When rhombohedral CdCuPdLa (#160) is calculated with DFT (r2SCAN), the heat of formation is -0.45 eV per atom.
We ran MACE-MPA-0 (machine-learned potential) on tetragonal In₃P₂Sb (#139) (under 3 GPa) and found that its V/N is 22.7 Å3/atom.